Hf3Pt2PdZnIn2 (Cm, No. 8), neutral zinc-on-hafnium antisite defect (Zn_{Hf}) (13-fold site), simulation box of 27 atoms / vdW-DF2 (remark: doubtful: a label or description may not fit the structure that was computed) / D(E) averaged from about 0.4 eV below to about 0.4 eV above E_F 0.467 states/eV per atom
TiVSi4 (C2/m, No. 12), neutral titanium vacancy (Vac_{Ti}), simulation box of 36 atoms / r2SCAN / D(E) averaged from about 0.4 eV below to about 0.4 eV above E_F 0.354 states/eV per atom
Ba3Zn4Ge2 (C2/m, No. 12), neutral germanium vacancy (V_{Ge}), simulation box of 27 atoms / PBEsol (remark: doubtful: the average over energy may be far from the value at the Fermi level itself, and can even change the other way) / D(E) averaged from about 0.4 eV below to about 0.4 eV above E_F 0.670 states/eV per atom
SrCo2Ga3 (Cmcm, No. 63), neutral native cobalt interstitial (Co_{i}), simulation box of 24 atoms / optB88-vdW / D(E) averaged from about 0.4 eV below to about 0.4 eV above E_F 0.788 states/eV per atom / spin polarization ratio near the Fermi energy -11.77 % / net spin magnetic moment per cell 1.977 Bohr magnetons / max. atomic spin moment m_s 1.160 Bohr magnetons
Al5Ge (Cmmm) / LDA / D(E) averaged from about 0.4 eV below to about 0.4 eV above E_F 0.401 states/eV per atom
Ba2CuO3 (Immm) / MS0 / D(E) averaged from about 0.4 eV below to about 0.4 eV above E_F 0.117 states/eV per atom
TaAl2 (Pnma), Zr substituting for Ta, 1 in 8 / HSE12s / D(E) averaged from about 0.4 eV below to about 0.4 eV above E_F 0.309 states/eV per atom
CrB-type NiB, arsenic dopant on a nickel site (As_{Ni}), 1/12 substitution / PBEsol / D(E) averaged from about 0.4 eV below to about 0.4 eV above E_F 0.418 states/eV per atom
FeCo2Ge2 (Pmma), Sb substituting for Ge (9-fold site), 12.5% Sb / PBEsol / D(E) averaged from about 0.4 eV below to about 0.4 eV above E_F 0.881 states/eV per atom / spin polarization ratio near the Fermi energy -29.19 % / net spin magnetic moment per cell 9.856 Bohr magnetons / max. atomic spin moment m_s 2.170 Bohr magnetons
Zr4Co7Ge6 (Im-3m, No. 229), iron dopant on a cobalt site (Fe_{Co}) (6-fold site), 1/14 substitution / r2SCAN+SOC / D(E) averaged from about 0.4 eV below to about 0.4 eV above E_F 0.471 states/eV per atom
Mg2PtPd (Cmmm, No. 65), neutral magnesium vacancy (V_{Mg}), simulation box of 32 atoms / WC / D(E) averaged from about 0.4 eV below to about 0.4 eV above E_F 0.238 states/eV per atom
Sr3Rh2Zn (R-3c, No. 167), neutral zinc vacancy (V_{Zn}), simulation box of 24 atoms / HSEsol / D(E) averaged from about 0.4 eV below to about 0.4 eV above E_F 0.377 states/eV per atom
Au2PdSn (I-4m2, No. 119) / HSE06 / D(E) averaged from about 0.4 eV below to about 0.4 eV above E_F 0.361 states/eV per atom
fcc Fe, substitutional platinum (Pt_{Fe}), 1/27 substitution / HISS / D(E) averaged from about 0.4 eV below to about 0.4 eV above E_F 0.485 states/eV per atom / spin polarization ratio near the Fermi energy -49.26 % / net spin magnetic moment per cell 80.69 Bohr magnetons / max. atomic spin moment m_s 3.244 Bohr magnetons
Pd2Ge3 (Pnma, No. 62), cobalt dopant on a palladium site (Co_{Pd}) (6-fold site), 12.5% Co doping / HISS / D(E) averaged from about 0.4 eV below to about 0.4 eV above E_F 0.212 states/eV per atom
BaMgAg (Pnma, No. 62), lithium dopant on a magnesium site (Li_{Mg}), 1/8 substitution / HSE06 / D(E) averaged from about 0.4 eV below to about 0.4 eV above E_F 0.595 states/eV per atom
HfVO4 (P2/c, No. 13), neutral hafnium-on-vanadium antisite defect (Hf_{V}), simulation box of 24 atoms / PBEsol / D(E) averaged from about 0.4 eV below to about 0.4 eV above E_F 0.256 states/eV per atom / spin polarization ratio near the Fermi energy 97.30 % / net spin magnetic moment per cell 3 Bohr magnetons / max. atomic spin moment m_s 0.793 Bohr magnetons
Ag9Ga2Sn16 (Cm), close pair / AM05 / D(E) averaged from about 0.4 eV below to about 0.4 eV above E_F 0.391 states/eV per atom
BaLa3S4 (Cmmm) / PBEsol / D(E) averaged from about 0.4 eV below to about 0.4 eV above E_F 0.475 states/eV per atom
Ti4SiC2As (P-6m2, No. 187) / PBEsol / D(E) averaged from about 0.4 eV below to about 0.4 eV above E_F 0.455 states/eV per atom
MnNi2Zn (P4/mmm, No. 123), neutral nickel vacancy (V_{Ni}), simulation box of 32 atoms / PBEsol (remark: doubtful: it relaxed to a cell whose proportions differ from the given one's by over 8%) / D(E) averaged from about 0.4 eV below to about 0.4 eV above E_F 0.516 states/eV per atom / spin polarization ratio near the Fermi energy -15.85 % / net spin magnetic moment per cell 36.52 Bohr magnetons / max. atomic spin moment m_s 3.526 Bohr magnetons
Zr2S3Te (C2/m, No. 12) / rVV10 / D(E) averaged from about 0.4 eV below to about 0.4 eV above E_F 0.229 states/eV per atom
HfZrRuSi2 (C2/m, No. 12) / HSE06 / D(E) averaged from about 0.4 eV below to about 0.4 eV above E_F 0.313 states/eV per atom
Cu2WO5 (C2/m, No. 12) / PBEsol (remark: doubtful: the moment doesn't fit the electron count, so bands are partly filled on this k-mesh) / D(E) averaged from about 0.4 eV below to about 0.4 eV above E_F 0.309 states/eV per atom / spin polarization ratio near the Fermi energy -21.90 % / max. atomic spin moment m_s 0.440 Bohr magnetons
InTe-II / PBEsol / D(E) averaged from about 0.4 eV below to about 0.4 eV above E_F 0.423 states/eV per atom
Hf2MnCo3 (R-3m), Ir substituting for Co, 1 in 12 / r2SCAN / D(E) averaged from about 0.4 eV below to about 0.4 eV above E_F 0.767 states/eV per atom / spin polarization ratio near the Fermi energy -30.32 % / net spin magnetic moment per cell 21.39 Bohr magnetons / max. atomic spin moment m_s 2.907 Bohr magnetons
TiAuIn2 (P4/mmm, No. 123) / LDA (VWN) / D(E) averaged from about 0.4 eV below to about 0.4 eV above E_F 0.565 states/eV per atom
Ca3MgN (Pm-3m, No. 221), oxygen dopant on a nitrogen site (O_{N}), 1/7 substitution / r2SCAN / D(E) averaged from about 0.4 eV below to about 0.4 eV above E_F 0.601 states/eV per atom
TaNb2N3 (P-3m1, No. 164) / LDA / D(E) averaged from about 0.4 eV below to about 0.4 eV above E_F 0.210 states/eV per atom
Ta8Ga2AlGeC4 (Imm2, No. 44) / r2SCAN / D(E) averaged from about 0.4 eV below to about 0.4 eV above E_F 0.362 states/eV per atom / alloy formation enthalpy from the P-6m2 parent compounds Ta4GaAlC2 and Ta4GaGeC2 13.07 meV atom⁻¹
Y5Zn2Bi (I4/mcm) / r2SCAN+D3(BJ)-ATM+SOC / D(E) averaged from about 0.4 eV below to about 0.4 eV above E_F 0.798 states/eV per atom
Zr2O (Pnnm, No. 58) / SCAN+rVV10 / D(E) averaged from about 0.4 eV below to about 0.4 eV above E_F 0.457 states/eV per atom